PBEsol ΔSCF on r2SCAN+rVV10 geometries run on bare Mo(110), surface Mo atom (bonded to 10 Mo, and to 2 C and Mo of the adsorbate; 0.1 Å above the adsorbate-free surface's top heavy atom) beside the adsorbed product of the step Mo(CO)6 → Mo(CO)5* + CO*, coverage 0.89 per nm² (remark: its lab check passed, but had no case like this; the product may have lower forms) finished: Mo 3d5/2 core-level binding energy relative to EF (calibrated against one experimental peak) = 227.84 eV, ΔEB(Mo 3d5/2) relative to the substrate line = -0.06 eV
LAK on r2SCAN geometries run on amorphous mixed oxide of indium, gallium and zinc in the atomic proportions 1:1:4, Zn atom (neighbours O at 1.92, 1.96 and 1.98 Å; H at 1.68 Å; nearest metal Zn at 2.89 Å; 1.68 Å from the defect) at an O vacancy holding one H (charge -1; as H on metal; the missing O was bonded to 1 In and 2 Zn; nearest metals Zn at 1.9 Å, Zn at 1.9 Å, In at 2.5 Å, Zn at 3.0 Å and Ga at 3.1 Å) (remark: such values missed their lab check; a learned potential made the glass; metals trap two of the electrons, and in HSE06 such forms are almost never as stable as charge +1; includes a lasting rearrangement of the glass) finished: electric quadrupole interaction constant C_Q(⁶⁷Zn) = 6.9 MHz, electric-field-gradient (EFG) asymmetry η = 0.06
ωB97M-V//ωB97X-D3(BJ) run on gaseous GaMe(AsH3), name: (arsine)(methyl)gallium (remark: not checked against measurements) finished: vertical IP = 7.48 eV, adiabatic ionisation energy = 7.10 eV
transition-state theory on RPBE with r2SCAN+rVV10's prefactor run on lone Ag ad-atom on Pt(111) (remark: the same calculation in r2SCAN+rVV10 missed its lab check on barriers; only a scale, as the barrier is under 3 kT) finished: single-path hopping rate in the most favourable direction at 250 °C = 1.7e+11 s⁻¹, single-path hopping rate in the most favourable direction at 400 °C = 2.8e+11 s⁻¹
scalar-relativistic MP2 run on pair of neutral C and Ir atoms in vacuum, collision: head-on, energy: CM frame, electronic state: lowest found (remark: not checked against measurements) finished: minimum interatomic separation R_min in a collision at 300 eV = 0.646 angstrom, minimum interatomic separation R_min in a collision at 1000 eV = 0.4448 angstrom, minimum interatomic separation R_min in a collision at 3000 eV = 0.2967 angstrom
rev-vdW-DF2//r2SCAN+rVV10 run on Ru(0001) (clean surface), reaction Ru(C6H6)(chd) → C12H13Ru* + H* (by C-H scission; Ru(C6H6)(chd) = (benzene)(1,3-cyclohexadiene)ruthenium) at a full inhibitor layer of aniline (bound by aniline → C6H6N* + ½ H2; 1.9 per nm²), less one molecule per cell,, surface cell area 1.57 nm² (remark: not checked against measurements) finished: reaction energy before product desorption, relative to the separated reactants = -2.30 eV
r2SCAN meta-GGA run on interstitial O at the coincidence interface of Si-terminated CoSi2(111) with bcc Ta(110), one solute per 1.22 nm² of interface, lattice-matched at 5:8 surface cells with a 24.7° twist, mismatch strain of 0.5% and -1.5% taken up by Ta (remark: this method missed its lab check; an idealized interface, with no sites tried inside the Ta; the conductor would break within itself first) finished: change in Griffith work of interfacial separation per solute atom (Rice-Wang, negative if embrittling), solute on the CoSi₂ fracture surface = 1.29 eV, W_sep(segregated) − W_sep(clean) per unit area, solute on the CoSi₂ fracture surface = 0.17 J m⁻²
DFT (PBEsol) run on Cu [Fm3̄m], stretched along [110], otherwise unconstrained finished: true stress σ at a tensile strain of 1% = 1.49 GPa, true stress σ at a tensile strain of 2.5% = 3.28 GPa, true stress σ at a tensile strain of 5% = 5.16 GPa, true stress σ at a tensile strain of 6.2% = 5.52 GPa, true stress σ at a tensile strain of 7.5% = 5.66 GPa, true stress σ at a tensile strain of 8.8% = 5.51 GPa
PBE0-D3(BJ)//ωB97X-D3(BJ) run on gaseous Bi(vinyl), name: vinylbismuth (remark: not checked against measurements) finished: vertical IP = 7.48 eV, adiabatic ionisation energy = 7.47 eV, electron affinity (vertical) = 1.10 eV, adiabatic electron affinity = 1.17 eV, VDE of the anion = 1.16 eV
HSE06//r2SCAN+rVV10 run on HBr-covered InP(110) (2.0 HBr/nm², initially bare), removal of one surface atom as InBr3(g), 1.47 nm² supercell (remark: not checked against measurements; an upper bound) finished: E_removal (easiest site found, any ligands from the surface) = 3.18 eV
optB88-vdW//rev-vdW-DF2 run on CH3F adsorbed on Ni/Si-terminated NiSi(111) (remark: the same calculation in rev-vdW-DF2 missed its lab check on binding energies) finished: Gibbs adsorption energy within the harmonic approximation at 200 °C and 10 Pa = 0.69 eV, Gibbs adsorption energy within the harmonic approximation at 300 °C and 10 Pa = 0.88 eV, Gibbs adsorption energy within the harmonic approximation at 400 °C and 10 Pa = 1.06 eV
rev-vdW-DF2//r2SCAN+rVV10 run on W(110) (clean surface), reaction Hf(NEtMe)4 → C12H31HfN4* + H* (by C-H scission; Hf(NEtMe)4 = tetrakis(ethylmethylamido)hafnium) at a full inhibitor layer of pyridine (bound by pyridine → C5H4N* + ½ H2; 4.7 per nm²), surface cell area 1.48 nm² (remark: not checked against measurements; the inhibitors move aside, over an unknown barrier) finished: reaction energy before product desorption, relative to the separated reactants = 0.77 eV
HISS run on interstitial H near the a-ZrO₂/a-Al₂O₃ interface, on the a-Al₂O₃ side, 0.6 Å from interface 1, bonds: 1 O at charge +1, 2 Zr at charge -1 (remark: one site in one model; one charge is only metastable; the same calculation in HSE06 missed its lab check) finished: (+1/0) charge transition level above the VBM of amorphous ZrO₂ = 6.06 eV
r2SCAN ΔSCF on r2SCAN+rVV10 geometries run on clean (101̄0) surface of GaN, In atom (in CH3In; bonded to C, and to N and Ga of the surface) of reacted InMe3 (split into CH3In (on Ga and N), CH3 (on N) and CH3 (on Ga)), surface coverage 1.01 nm⁻² (remark: not checked against measurements; other products may be lower) finished: In 3d5/2 core-level shift vs. In bonded to 3 C in gas-phase TMIn = -0.59 eV, initial-state part of the In 3d5/2 shift (relative to In bonded to 3 C in gaseous InMe3) = 1.24 eV, final-state (screening) part of the In 3d5/2 shift (relative to In bonded to 3 C in gaseous InMe3) = -1.83 eV
PBEsol ΔSCF on r2SCAN+rVV10 geometries run on bare β-Si3N4(0001), C atom (in C3H8Si; bonded to 2 H and Si, and to Si of the surface) of reacted SiMe3Cl (split into C3H8Si (on N and Si), H (on N) and Cl (on Si)), coverage 0.67 per nm² (remark: not checked against measurements; the surface is metastable, as it has a lower form; other products may be lower) finished: C 1s core-electron binding energy shift (ΔCEBE) from the C site with 3 H and one Si as bonded neighbours in an isolated SiMe3Cl molecule = -1.21 eV
DD-PBE0 run on N on O's site in amorphous In-Ga-Zn oxide (In:Ga:Zn = 2:1:2), at an O site originally bonded to Zn at 1.97 Å, In at 2.04 Å, In at 2.09 Å, Fermi level at the conduction band minimum, against ½N2 and ½O2 (remark: a learned potential made the glass; not checked against measurements, and a related check on crystals missed; a single hole may be bound too weakly; one site in one model) finished: E_f (q = 0) = 4.61 eV
rev-vdW-DF2 run on CH₃C(CH₂)N* on Al/Ni-terminated NiAl(110) finished: adsorbate net charge from Bader charge analysis = -1.50 e, work-function difference between the surface with and without the adsorbate, one adsorbate per 0.94 nm² = -0.54 eV, highest harmonic wavenumber of the adsorbate = 3019 cm^-1
LC-ωPBE-D3(BJ)/SMD//B3LYP-D4 run on the aqueous cleavage of the Si-O bond of Si(CH3)2-O in the ring Si(CH3)2O(SiH2O)2 (a cluster model of a low-k organosilicate) by F⁻, 3 further explicit waters, etchant at 1 mol/L, associative path (remark: this method missed its lab check; the change with temperature is unreliable) finished: log10(k_Eyring/s⁻¹) per bond at 80 °C with 1 mol/L etchant = 0.1
optB88-vdW//rev-vdW-DF2 run on surface reaction AlH(N(CH₃)₃)(ads) → Al(N(CH₃)₃)(ads) + H(ads) on Ir(111) (remark: this method puts whole depositions too far uphill; a bond is so stretched that an adsorbate may be little more than its pieces) finished: ΔE_rxn (species adsorbed separately) = 0.00 eV
PBEsol ΔSCF on HSE06 geometries run on model of the nitrided SiO₂–4H-SiC(112̄0) interface, C atom (bonded to 1 H at 1.10 Å and 3 Si at 1.87 Å; 0.7 Å into the 4H-SiC from the interface) in a stack (remark: atoms' shifts narrowly missed their lab check; one small model of the interface) finished: core-level shift (CLS) of C 1s from its mean binding energy at interior sites of the 4H-SiC = 0.39 eV, initial-state component of the C 1s BE shift (vs. mean BE inside the 4H-SiC) = -0.10 eV, final-state term of ΔEB(C 1s) relative to the mean line inside the 4H-SiC layer = 0.49 eV
HSE06 on r2SCAN+rVV10 geometries run on a 4-layer stack of BN in Ab Ca Bc Cb stacking, sites lettered from the bottom, anions in capitals (remark: not checked against measurements) finished: change in average atomic-site electrostatic potential from layer 1 to layer 2 (numbered from the bottom up) = -90.4 mV, change in average atomic-site electrostatic potential from layer 2 to layer 3 (numbered from the bottom up) = -114.7 mV, change in average atomic-site electrostatic potential from layer 3 to layer 4 (numbered from the bottom up) = -23.4 mV
PBEsol ΔSCF on r2SCAN+rVV10 geometries run on bare Si(100), with buckled dimers (p(2×2)), C atom (in CH3AlCl; bonded to 3 H and Al) of reacted AlMe2Cl (split into CH3AlCl (on Si) and CH3 (on Si)), coverage 0.85 per nm² (remark: not checked against measurements; other products may be lower) finished: C 1s photoelectron binding-energy shift ΔEb, taking C bonded to 3 H and Al in gaseous AlCl(CH3)2 as zero = -2.07 eV
PBEsol ΔSCF on r2SCAN geometries run on HfO₄Zr [Pc], complex of gallium at the hafnium position and nitrogen at the oxygen position (Ga_Hf–N_O), polar orthorhombic phase, Hf and Zr in alternate (001) planes, charge -2, on the O site with 2 Hf at 2.12 to 2.24 Å and 2 Zr at 2.15 to 2.26 Å, atom: Hf with 6 O at 2.04 to 2.30 Å and 1 N at 2.19 Å, 2.2 Å from the defect (remark: such values missed their lab check, which had only other elements; the frozen core may make Hf's shifts 10 to 20% too large) finished: EB(Hf 4f) − EB(Hf 4f, perfect crystal) = -0.69 eV
HSE06 hybrid DFT run on N dangling bond (backed by two Si) with added H near the interface of nitrided SiO2 on Si(001), 2.0 Å into the a-SiO₂ from interface 2 (remark: one site in one model; shallow levels aren't counted; a lower structure may be missing) finished: stable defect charge state q from VBM to CBM of Si = 0.00 e
r2SCAN meta-GGA run on amorphous In-Ga-O with In:Ga = 1:5, Ga atom (bonded to 5 O; 3.92 Å from the defect) at an O vacancy (charge 0; the missing O was bonded to 3 Ga; nearest metals Ga at 1.5 Å, Ga at 1.6 Å, Ga at 2.3 Å, In at 3.1 Å and Ga at 3.4 Å) (remark: not checked against measurements; a learned potential made the glass; with the core hole its sign may differ) finished: Ga 1s binding energy shift in the initial-state approximation, relative to the Ga mean in the pristine film = 0.34 eV, defect-induced initial-state shift in the Ga 1s binding energy of the same atom = 0.00 eV
LAK on r2SCAN geometries run on amorphous mixed oxide of indium, gallium and zinc in the atomic proportions 3:2:1, Zn atom (neighbours O at 1.90, 2.05 and 2.07 Å; H at 1.74 Å; nearest metal Zn at 2.83 Å; 1.74 Å from the defect) at an O vacancy holding one H (charge 0; as H on metal; the missing O was bonded to 1 In, 1 Ga and 1 Zn; nearest metals Ga at 1.9 Å, In at 2.0 Å, Zn at 2.3 Å, In at 2.8 Å and Ga at 3.0 Å) (remark: not checked against measurements; a learned potential made the glass; it may ionize in a larger cell; the isotropic part lacks core polarization; this form is never the stable one in HSE06) finished: isotropic HFCC of ⁶⁷Zn = 36.1 MHz, ⁶⁷Zn hyperfine coupling Axx (smallest-magnitude principal value) = 34.1 MHz, principal value of A(⁶⁷Zn) with the second-largest magnitude = 34.6 MHz, ⁶⁷Zn HFC tensor principal value of greatest magnitude = 39.4 MHz
r2SCAN meta-GGA run on amorphous mixed oxide of indium, gallium and zinc in the atomic proportions 3:1:2, Zn atom (bonded to 3 O; to 4 O without the defect; 1.84 Å from the defect) at an O vacancy (charge 0; the missing O was bonded to 1 In, 1 Ga and 2 Zn; nearest metals In at 1.4 Å, Zn at 1.8 Å, Zn at 2.6 Å, Ga at 3.0 Å and Ga at 3.6 Å) (remark: not checked against measurements; a learned potential made the glass; with the core hole its sign may differ) finished: Zn 1s binding energy shift in the initial-state approximation, relative to the Zn mean in the pristine film = 0.50 eV, defect-induced initial-state shift in the Zn 1s binding energy of the same atom = 0.56 eV
scalar-relativistic r2SCAN run on pair of neutral Zn and Pb atoms in vacuum, lowest-lying electronic state obtained finished: highest occupied molecular orbital energy at a separation of 0.8 Å = -6.69 eV, highest occupied molecular orbital energy at a separation of 0.9 Å = -6.63 eV, highest occupied molecular orbital energy at a separation of 1 Å = -5.71 eV, highest occupied molecular orbital energy at a separation of 1.1 Å = -5.22 eV, highest occupied molecular orbital energy at a separation of 1.2 Å = -5.31 eV, highest occupied molecular orbital energy at a separation of 1.3 Å = -5.47 eV
r2SCAN+rVV10 run on hydrogenated amorphous silicon nitride (SiN:H) with 20% H (modelled as Si44N62H26), one CH4 molecule, at one cell's lowest site, centred 2.72 Å from the nearest atom of the undisturbed glass, closest contact H to H 2.21 Å, at rest (remark: the glass is a bond-switching model) finished: net charge of the molecule from Bader analysis = -0.01 e, max. bond length (molecule) = 1.096 angstrom, maximum atomic displacement of the glass = 0.02 angstrom, deformation energy of the glass = 0.00 eV
DD-RSH-CAM run on B-O₅Ta₂ [C2/c], molybdenum interstitial defect (Moᵢ) (remark: a lower state may be missing; less sure for a partly filled d or f shell; an unsure finite-size correction; this method missed its lab check) finished: E(6+/5+) - E_VBM = 2.20 eV, E_CBM - E(6+/5+) = 3.45 eV
rev-vdW-DF2 run on decomposition of adsorbed CNH₂ to adsorbed NH₂ and adsorbed atomic carbon on Si-terminated TaSi₂(101̄2) (remark: this method missed its lab check; the surface itself rearranges) finished: transition-state energy relative to the adsorbed reactant = 1.16 eV
r2SCAN+rVV10//rev-vdW-DF2 run on the reaction CH3OH* → CH3O* + H* on Si-terminated CoSi2(111) (remark: not checked against measurements) finished: ΔE_rxn (species adsorbed separately) = -0.77 eV